According to GGA-PBEsol, hcp Cu in P63/mmc has a near-Fermi-level density of states (DOS, window half-width ≈ 0.2 eV) of 0.326 states/eV per atom and an avg. Fermi velocity vF of 9.597 10⁵ m/s.

At the r2SCAN+SOC level, orthorhombic IrPtGeSi(010) surface in #26 (18.2 Å slab) shows a near-Fermi-level density of states (DOS, window half-width ≈ 0.2 eV) of 0.171 states/eV per atom.

According to GGA-PBE, the (001) surface of rock-salt SiC in Fm-3m (4.1 Å film) has a near-Fermi-level density of states (DOS, window half-width ≈ 0.2 eV) of 0.526 states/eV per atom.

At the GGA-PBEsol level, Fe4CoPt5 in P4/mmm shows a near-Fermi-level density of states (DOS, window half-width ≈ 0.2 eV) of 0.744 states/eV per atom, a DOS spin polarization near EF of -42.46 % and a maximum local spin moment of 2.876 Bohr magnetons.